Simulation summary

A Ge-for-O substitution (site 1 of 4) in monoclinic CaGa4O7 in C2/c, No. 15 (1/14 substitution) was studied in N12, where its computed maximum bandgap in the neighbourhood of the Fermi energy equals 1.629 eV and its computed electronic gap between occupied and empty levels equals 1.220 eV.